Calculations on the reaction B-C + H2O → B-OH + H-C of one molecule with one B-C bond in H-containing amorphous SiBCN (8 at.% H, simulated as Si₂₈B₂₄N₅₄C₈H₁₀) (at one 1.55 Å bond taken as typical, where the attacked boron bonds to 2 N and 1 C and the departing carbon to 2 B and 2 Si, making angles of 99°, 111° and 118° with the bond) with transition-state theory on r2SCAN+rVV10 (remark: not checked against measurements; the glass is a bond-switching model; this glass's gap and easiest reactions may be those of defects; no tunnelling or back reaction) yield a log10 of the rate constant in s⁻¹ (once the molecule is beside the bond, 400 °C) of -2.7, a log10 of the rate per bond in s⁻¹ (in equilibrium with the gas at 1 bar, 400 °C) of -5.5, a log10 of the rate constant in s⁻¹ (once the molecule is beside the bond, 900 °C) of 3.5 and a log10 of the rate per bond in s⁻¹ (in equilibrium with the gas at 1 bar, 900 °C) of -1.0.
Calculations on the reaction ZnH(SH)(g) + e⁻ → ZnH⁺(g) + SH(g) + 2e⁻ with CCSD(T)//ωB97X-D3(BJ) (remark: not checked against measurements) yield a thermochemical threshold energy at 0 K of 11.56 eV.
With HSE06 on r2SCAN geometries, we obtain for an In atom (neighbours O at 2.00, 2.07, 2.12, 2.16 and 2.39 Å; nearest metal In at 3.19 Å; 2.89 Å from the defect) at interstitial H (charge 0; as H on metal; nearest metals Ga at 1.9 Å, Zn at 2.6 Å, Ga at 2.7 Å, Ga at 2.8 Å and In at 2.9 Å) in amorphous In-Ga-Zn oxide (In:Ga:Zn = 2:1:1) (remark: a learned potential made the glass; this form is never the stable one in HSE06) a net s spin on the atom (in its PAW sphere) of -0.001 electrons, a net p spin on the atom (in its PAW sphere) of -0.002 electrons and a net d spin on the atom (in its PAW sphere) of 0.000 electrons.
With transition-state theory on optB88-vdW//r2SCAN+rVV10, we obtain for the reaction [C2H3O2]* + AlMe2(OiPr) → Me* + [C2H3O2]AlMe(OiPr)* (AlMe2(OiPr) = isopropoxodimethylaluminium) at a full inhibitor layer of acetic acid (bound by AcOH → C2H3O2* + ½ H2; 6.7 per nm²), less one molecule per cell, on bare Cu(111) (1.48 nm² cell, gas at 10 Pa) (remark: not checked against measurements; with estimated vibrations) a Arrhenius activation energy of the reaction from the adsorbed state (250 °C) of 0.64 eV, a log10 of the rate constant of the reaction from the adsorbed state in s⁻¹ (250 °C) of 6.9, a log10 of the reverse rate constant in s⁻¹ (250 °C) of -1.3 and a log10 of the forward rate per site in s⁻¹, ignoring the reverse reaction (250 °C) of 3.9.
With r2SCAN+rVV10, we obtain for Sr-site-substituted SrTiO₃ in the perovskite structure (3 Ba per 4 f.u.) (lowest arrangement found, (001) film at 0% biaxial strain, space group Pm) (remark: not checked against measurements; for one orientation of the dopants) an effective coordination number of Sr of 11.7, a largest displacement of Sr from its ideal site of 0.12 Å, a mean bond length of Ti of 1.956 Å, a shortest bond of Ti of 1.872 Å, an effective coordination number of Ti of 5.4 and a largest displacement of Ti from its ideal site of 0.17 Å.
Calculations on the reaction Ni(CH2CHCH2)(Cp)* → Ni(CH2CHCH2)* + (Cp)* on Ni/Si-terminated NiSi(111) precovered with 13.0 Si per nm² (1.16 nm² cell) with rev-vdW-DF2 (remark: DFT didn't follow the whole path) yield a Ni-C distance in the transition state (breaking bond) of 1.99 Å, a magnitude of the transition state's imaginary frequency (rigid slab) of 62 cm-1, a net Bader charge on the adsorbate in the transition state of -0.54 e and a zero-point correction to the forward barrier of -0.05 eV.
With CCSD(T)//ωB97X-D3(BJ), we obtain for Cl⁺ fragment ion production via e⁻ + NFCl₂ → NFCl + Cl⁺ + 2e⁻ in the gas phase (remark: not checked against measurements) a thermochemical threshold energy at 0 K of 14.40 eV.
Calculations on a Ga atom (bonded to 4 O; 2.59 Å from the defect) at an O vacancy (charge 0; the missing O was bonded to 3 Ga; nearest metals Ga at 1.1 Å, Ga at 1.7 Å, Ga at 2.6 Å, Ga at 3.1 Å and Ga at 3.5 Å) in amorphous form of Ga₂O₃ with LAK on r2SCAN geometries (remark: such values missed their lab check; a learned potential made the glass) yield a quadrupole coupling C_Q of ⁷¹Ga of 30.5 MHz.
With rev-vdW-DF2, we obtain for AlF₂(ads) on Al₃Ta(110) with Al termination a shortest bond from adsorbate Al to surface Ta of 2.63 Å, a shortest bond from adsorbate Al to surface Al of 2.77 Å, a shortest bond from adsorbate F to surface Al of 1.93 Å and a longest Al-F bond length within the adsorbate of 1.82 Å.
With r2SCAN+rVV10, we obtain for the reaction Cl* + H* → HCl(g) (recombinative desorption) at neighbouring atoms of two dimers in one row (Ge-Cl and Ge-H) on otherwise H-covered Si0.5Ge0.5(001)-2×1, strained to the lattice of Si (−2.0%) (2.36 nm² cell) (remark: a state with two lone dangling bonds may have a lower, spin-polarized form; one random arrangement of the alloy) a zero-point correction to the reaction energy (to the separated products) of -0.06 eV.
Calculations on β-Ga₂O₃ (space group C2/m) doped with 1.6×10²¹ cm⁻³ I (2.78% substitution on the O sublattice) (periodic array of neutral dopants, site beside 3 Ga (1 of them tetrahedral), at the undoped r2SCAN lattice, no spin-orbit coupling) with HSE06 on r2SCAN geometries (remark: not checked against measurements; forms that distort the whole host were lower) yield a Fermi level above the conduction band edge (undoped host with as many electrons in rigid bands) of 1.371 eV and a density of states at the Fermi level (undoped host with as many electrons in rigid bands) of 2.2e+21 per eV per cm³.
With r2SCAN+rVV10, we obtain for the reaction OH* + aniline → NHPh* + H2O (surface group's replacement) on hydroxylated anatase TiO2(001), with 4.7 terminal OH per nm² (1.28 nm² cell) a length of the new Ti-N bond in the product of 1.90 Å.
Calculations on the elementary step cyclo[C(CHC)CCHCHCH]* + O* -> cyclo[C(CHC)CCCHCH]* + OH* on the Rh(211) surface with harmonic transition-state theory on rev-vdW-DF2 (remark: this method missed its lab check on barriers) yield a log10 of the forward rate constant in s⁻¹ (200 °C, per site at unit coverages) of -2.1, a log10 of the forward rate constant in s⁻¹ (300 °C, per site at unit coverages) of 0.5, a log10 of the forward rate constant in s⁻¹ (400 °C, per site at unit coverages) of 2.3 and a log10 of the backward rate constant in s⁻¹ (300 °C, per site at unit coverages) of 0.1.
With r2SCAN-D4//ωB97X-D3(BJ), we obtain for the gas-phase abstraction Pt(CH3)2(cod) + Cl → Pt(CH2)(CH3)(cod) + HCl (cod: 1,5-cyclooctadiene) (remark: the same calculation in ωB97M-V missed its lab check on transition metals' reaction enthalpies) a reaction enthalpy at 298 K of -44.3 kJ/mol.
Calculations on a vacuum-separated ZrO₂ (111) slab containing 4 cation layers and constructed from the monoclinic structure (space group P21/c) (nothing adsorbed on either face) with r2SCAN+rVV10 (remark: not checked against measurements) yield a mean bond length of O bound to 2 cations (at the surface) of 2.01 Å, a mean Bader charge of O bound to 2 cations (at the surface) of -1.26 e, a mean bond length of O bound to 3 cations (at the surface) of 2.16 Å, a mean Bader charge of O bound to 3 cations (at the surface) of -1.34 e, a mean bond length of O bound to 4 cations (at the surface) of 2.22 Å and a mean Bader charge of O bound to 4 cations (at the surface) of -1.35 e.
With HSE06 on r2SCAN geometries, we obtain for an O atom (bonded to 2 In, 1 Ga and 1 Zn at 1.99 to 2.22 Å) in a-In–Ga–Zn–O with cation ratio In:Ga:Zn = 1:2:1 (sample 4, generated by quenching, no defect introduced) (remark: such values missed their lab check; a learned potential made the glass) a quadrupole coupling C_Q of ¹⁷O of -2.14 MHz.